Simulation summary

Task: estimate the PBE result for a neutral Si interstitial in tetragonal SiS2 [I-42d] (30-atom cell, Si-rich).
Answer: ΔE_f 3.1 eV

Q: What does PBE give for a neutral missing phosphorus atom (site 4 of 5) in monoclinic ordered In₀.₄Ga₀.₄Al₀.₂P [Cm, No. 8] (30-atom simulation cell, with respect to the elemental phases) (remark: doubtful: it includes the strain energy of another functional's geometry)?
A: The ΔE_f is 1.7 eV.

Q: What does PET-OMat-S (machine-learned potential) give for a neutral Te interstitial in Mo4S5SeTe2 [P3m1] (36-atom cell, from the pure elements) (remark: doubtful: it includes the strain energy of another functional's geometry)?
A: The ΔE_f is 2.9 eV.

Task: estimate the PBE result for a neutral S vacancy in Rb2MnS2 [Ibam] (30-atom cell, from the pure elements) (remark: not the ground state).
Answer: ΔE_f 4.0 eV

Task: estimate the revTPSS result for neutral interstitial carbon in rhombohedral ZrNb₃C₄ [R3̄m, No. 166] (32-atom simulation cell, with respect to the elemental phases) (remark: doubtful: it includes the strain energy of another functional's geometry).
Answer: ΔE_f 4.1 eV

Task: estimate the PBEsol+D3(BJ) result for a neutral indium-on-gallium antisite defect (site 1 of 2) in rhombohedral ordered Al₀.₅In₀.₅GaS₃ [R3, No. 146] (30-atom simulation cell, with respect to the elemental phases) (remark: doubtful: it includes the strain energy of another functional's geometry).
Answer: ΔE_f 0.2 eV

Task: estimate the SevenNet-0 (machine-learned potential) result for a neutral gallium-on-indium antisite defect (site 3 of 3) in monoclinic ordered In₀.₆Ga₀.₄As [Cm, No. 8] (30-atom simulation cell, with respect to the elemental phases).
Answer: ΔE_f -0.2 eV

Task: estimate the optB88-vdW result for a neutral missing tellurium atom (site 3 of 8) in monoclinic ordered Mo₀.₂₅W₀.₇₅Te₂ [Pm, No. 6] (24-atom simulation cell, with respect to the elemental phases) (remark: doubtful: it includes the strain energy of another functional's geometry).
Answer: ΔE_f 2.2 eV

Q: What does r²SCAN give for a neutral Al vacancy in Zr2AlC MAX phase [P63/mmc] (32-atom cell, from the pure elements)?
A: The ΔE_f is 2.5 eV.

Task: estimate the r2SCAN+rVV10 result for a neutral Te vacancy (site 2 of 3) in Mo2SeTe3 [P3m1] (24-atom cell, from the pure elements).
Answer: ΔE_f 3.0 eV

Task: estimate the PBE result for a neutral germanium-on-silicon antisite defect (site 3 of 3) in trigonal ordered Ge₀.₆₂₅Si₀.₃₇₅ [P3m1, No. 156] (32-atom supercell, Si-rich conditions).
Answer: ΔE_f -0.1 eV

Task: estimate the PBEsol result for a neutral Cu interstitial in SiGe5N8 [Pm] (28-atom cell, from the pure elements).
Answer: ΔE_f 3.3 eV

Task: estimate the PBE result for a neutral Hf vacancy in HfTiO4 [P-421m] (24-atom cell, from the pure elements).
Answer: ΔE_f 15.9 eV

Task: estimate the PBE result for a neutral In vacancy in CdInAlO4 [R3m] (28-atom cell, from the pure elements) (remark: doubtful: it includes the strain energy of another functional's geometry).
Answer: ΔE_f 8.0 eV

Task: estimate the r²SCAN result for neutral interstitial silver in trigonal ScAgGe [P31m, No. 157] (27-atom simulation cell, with respect to the elemental phases).
Answer: ΔE_f 3.6 eV

Q: What does PBEsol give for a neutral As vacancy (site 5 of 6) in InGa2Al3As6 [Pm] (24-atom cell, from the pure elements) (remark: doubtful)?
A: The ΔE_f is 2.4 eV.